{"formula": "NdNb2Al4", "sg": "I4/mmm", "xc": "DFT-HSE06", "density of states N(E) averaged over approximately E_F ± 0.2 eV [states/eV per atom]": 0.562, "spin polarization around the Fermi energy [%]": -35.54, "max. atomic spin moment m_s [Bohr magnetons]": 3.066}
{"formula": "Ta2TiSiC4", "sg": "P3m1", "xc": "optB86b-vdW", "density of states N(E) averaged over approximately E_F ± 0.2 eV [states/eV per atom]": 0.479}
{"formula": "Ta4Mo3", "sg": "I4/mmm", "xc": "DFT-r2SCAN", "density of states N(E) averaged over approximately E_F ± 0.2 eV [states/eV per atom]": 0.841}
{"formula": "As2S2Te", "sg": "I4/mmm", "xc": "DFT-PBEsol", "density of states N(E) averaged over approximately E_F ± 0.2 eV [states/eV per atom]": 0.210}